At the GGA-PBEsol level, HfZr3O8 in #25 shows a maximum first-shell bond length around hafnium of 2.062 Å.
At the GGA-PBEsol level, YLuSi2O7 in #5 shows a heat of formation of -3.4 eV per atom.